{"formula": "Ti6ZnBi", "sg": "Pm-3", "case": "Pb(Bi), substituted fraction x = 1/4", "xc": "OFR2", "remark": "doubtful: it includes the strain energy of another functional's geometry", "ΔE_sub [eV]": 0.12}
{"formula": "Zn2Cr3AlSe8", "sg": "R-3m", "case": "Zn(Cr)^{0}, 28-atom supercell", "xc": "HSE06", "computed largest eigenvalue gap in the neighborhood of the Fermi level [eV]": 1.156, "computed gap between the highest occupied and lowest unoccupied levels [eV]": 0.000, "net μ_spin per cell [μB]": 14, "largest on-site spin moment [μB]": 3.162}
{"formula": "NiSi2", "case": "slab cut parallel to the (311) plane, approximately 15 Å thick, with Ge on the outermost Si sites", "xc": "LDA", "computed Eg [eV]": 0.00}
{"formula": "(110) SrV2O6 surface", "sg": "C2/m", "case": "6.7 Å thick film", "xc": "SCAN+rVV10", "remark": "doubtful: the cells may differ in a second way, such as a distortion that only some of them made, so their differences needn't come from the stated change", "E_vac − E_CBM [eV]": 4.09}
{"formula": "TiW3N4", "sg": "Imm2", "case": "V(N)^{0} (next to 2 Ti and 4 W), 32-atom supercell", "xc": "PBEsol", "density of states within about 0.4 eV of the Fermi energy [states/eV per atom]": 0.370}
{"formula": "cristobalite-like GeSe2", "sg": "I-42d", "case": "Re substituting for Ge, 1 in 10", "xc": "PBEsol", "a-axis length [Å]": 5.636, "unit cell dimension c [Å]": 9.984, "mean dopant–neighbour distance over the 4 closest atoms [Å]": 2.324}
{"formula": "(101) Fe2PtPdNi2 surface", "sg": "P4/mmm", "case": "10.2 Å thick film", "xc": "MACE-MPA-0 (machine-learned potential)", "surface energy per unit area [J m⁻²]": 2.00}
{"formula": "(001) CaC2-type YC2 surface", "case": "15.4 Å thick film", "xc": "LDA", "density of states within about 0.2 eV of the Fermi energy [states/eV per atom]": 0.316}